DFT results

Within r²SCAN, the (112) surface of Sr2MgPt2 [Immm] is found to have a surface energy of 0.75 J/m^2. the GeMo₂O₅(101̄) surface [C2/c] was studied in r²SCAN+U, where its surface energy equals 1.17 J/m^2.